Formula; Case; Theory; Remark; Mean bond length from Cu to F [Å]; Mean bond length from Cu to water [Å]; Number of hydrogen bonds donated to the outer waters; Number of hydrogen bonds accepted from the outer waters
[CuF(H2O)5]2+ in water; octahedral coordination, spin triplet; B3LYP-D4/C-PCM with 12 explicit outer waters; a species often fell apart among outer waters; 1.906; 2.007; 10; 2